Calculated properties

Crystal	System	Functional	Remark	C_Q (e²qQ/h) of ¹⁷O [MHz]	Electric-field-gradient (EFG) asymmetry η
amorphous InGaZnO4 quenched at 270 K/ps	O atom (bonded to 1 In, 1 Ga and 1 Zn; 2.28 Å from the defect) at an O vacancy holding two H (charge +2; as one H on metal and a hydroxyl; the missing O was bonded to 2 Ga and 1 Zn; nearest metals Ga at 1.8 Å, Zn at 1.9 Å, Ga at 2.4 Å, In at 2.8 Å and Zn at 3.6 Å)	r²SCAN	such values missed their lab check; a learned potential made the glass; includes a lasting rearrangement of the glass	-4.64	0.86